Q: What does r²SCAN ΔSCF on r²SCAN+rVV10 geometries give for a surface Ru atom (bonded to 6 Al and 4 Ru, and to 2 C of the adsorbate; 0.2 Å above the adsorbate-free surface's top heavy atom) beside intact adsorbed NiCp2 on bare RuAl(110) (coverage 1.00 per nm²) (remark: its lab check passed, but had no case like this; partly dissociated, with a bond stretched by over 18%)?
A: The binding energy offset of the ruthenium 3d5/2 photoemission peak from the substrate's own peak is 0.28 eV, the initial-state contribution to the substrate-referenced ruthenium 3d5/2 binding-energy shift is 0.37 eV and the final-state contribution to the Ru 3d5/2 core-level shift relative to the substrate peak is -0.09 eV.